Calculated properties

Crystal	Symmetry	Functional	Result
CHKN2	P212121	r2SCAN+rVV10	hole effective mass along [010] 5.8 m₀; hole effective mass along the a axis 6.3 m₀; hole effective mass along the c axis 6.5 m₀
C15H13IN2OS	P-1	r2SCAN+rVV10	effective hole mass at 9 degrees from the direction perpendicular to the a–c plane 4.1 m₀; m_h* (15° from a) 7.3 m₀; hole effective mass m_h* at 14° from [001] 22 m₀
Cs2KAlSb2	Ibam	r2SCAN+rVV10	hole effective mass along the c axis 0.66 m₀; hole effective mass along the a axis 1.2 m₀; hole effective mass along [010] 5.4 m₀
Ge2SiF8	C2/m	r2SCAN+rVV10	hole effective mass along [010] 2.1 m₀; hole effective mass at 5° from the normal to the ab plane 2.7 m₀; m_h* (5° from a) 23 m₀
C14H13BrN2OS	P-1	r2SCAN+rVV10	effective hole mass at 10 degrees from the direction perpendicular to the a–c plane 2.3 m₀; hole mass m_h at 9 degrees from [101] 4.4 m₀; hole mass m_h at 28 degrees from [10−1] 37 m₀
Na3Ce2NpN6	C2/m	r²SCAN	hole effective mass along [010] 1.4 m₀; hole effective mass along the a axis 1.4 m₀; hole effective mass perpendicular to the ab plane 9.4 m₀
RuAsP	Pmn21	r²SCAN	hole effective mass along the c axis 0.34 m₀; hole effective mass along the a axis 0.36 m₀; hole effective mass along [010] 0.44 m₀
CsKGeTeS2	C2/m	r2SCAN+rVV10	hole effective mass at 17° from the normal to the ab plane 1.2 m₀; hole effective mass along [010] 1.2 m₀; m_h* (17° from a) 2.6 m₀
C10H12AgF4N2NbO3	Cmme	r2SCAN+rVV10	hole effective mass along the c axis 2.1 m₀
TaC10N2H10Cl4	C2/m	r2SCAN+rVV10	hole mass m_h at 28 degrees from [101] 5.2 m₀; hole effective mass along [010] 8.7 m₀
NiCo3O8	Cmc21	r2SCAN+U	hole effective mass along the c axis 3.3 m₀; hole effective mass along the a axis 20 m₀
AmSiBO5	P31	r²SCAN	hole effective mass along the c axis 22 m₀